DFT results

| Compound | Space group | Theory | Remark | Formation energy [eV per atom] |
|---|---|---|---|---|
| GeHgIr4Mn2 | R-3m, no. 166 | GGA-PBE | - | 0.01 |
| CHf3Mo3N5 | P2/m, no. 10 | PET-MAD-S 1.6 (machine-learned potential) | - | -1.00 |
| TiNb2Mo5 | Cm | SCAN | doubtful: it includes the strain energy of another functional's geometry | -0.11 |
| SbSe4V | P-6m2, no. 187 | PBE+D3(BJ) | - | -0.26 |